near-interfacial C_i defect in the Al2O3-on-4H-SiC(0001) structure, C-face (000-1) 4H-SiC/a-Al2O3 interface 2, 0.6 Å on the Al2O3 side, bonded to 1 C + 1 O in the +2 state and to 1 Al + 1 C + 1 O in the -4 state; TASK (remark: one site in one model; includes a wider rearrangement of the stack; the same calculation in HSE06 missed its lab check); U_eff (q = +1) -2.58 eV; U_eff (q = 0) 4.76 eV